First-principles data

r2SCAN meta-GGA run on Co2ThSi2 (I4/mmm) finished: bulk modulus = 157 GPa
DFT (PBE) run on Y4Hf3O12 (P-1) finished: density = 7.07 g/cm³, energy above competing phases = -29 meV/atom, cohesive energy = 7.42 eV/atom
DFT (PBE) run on BeSrF4 (I41/a) finished: magnetic moment = 0.00 μB/atom
r2SCAN+U run on V2Li3O5 (Fddd) finished: magnetic moment = 0.00 μB/atom
r2SCAN+rVV10 run on Mn6MgCa2P6 (R-3) finished: density = 3.69 g/cm³, energy above competing phases = 19 meV/atom, cohesive energy = 4.09 eV/atom
r2SCAN+U run on Co2TeO6 (P21212) finished: formation energy = -1.13 eV/atom
r2SCAN+U+V (U and V by linear response) run on MoCl2 (C2/m), element: Mo finished: largest moment of an atom by r2SCAN+U+V = 2.59 μB
r2SCAN meta-GGA run on YRb3F6 (Fm-3m) finished: density = 3.49 g/cm³, energy above competing phases = 57 meV/atom, cohesive energy = 4.67 eV/atom